DFT results

crystal & space group & case & theory & remark & maximum eigenvalue of the atom's 3×3 on-site Hessian block (all other atoms frozen) [eV/Å²] & self-force constant along the middle principal axis with the rest of the lattice frozen [eV/Å²] & on-site force constant along the softest direction (all other atoms fixed) [eV/Å²] \\
\hline
rhombohedral perovskite lanthanum aluminium oxide & - & complex of a nitrogen-on-oxygen substitution and a nitrogen-on-oxygen substitution, charge +3, C1 symmetry, atom: the other of the defect's two N, with 1 N, 1 Al and 2 La as neighbours & r2SCAN & - & 87.1 & 14.6 & 6.12 \\
diamond cubic elemental silicon & Fd-3m, No. 227 & complex of platinum on a lattice site and a lithium interstitial defect, charge -1, Cs symmetry, atom: the defect's Li, with 1 Pt and 9 Si as neighbours & r2SCAN & the ground state's spin is unsure & 5.52 & 4.02 & 4.01 \\
alpha-gallium mononitride & - & complex of an arsenic-on-nitrogen substitution and a beryllium interstitial defect, charge +2, Cs symmetry, atom: the defect's Be, with 3 N and 6 Ga as neighbours & r2SCAN & - & 15.5 & 14.6 & 6.35 \\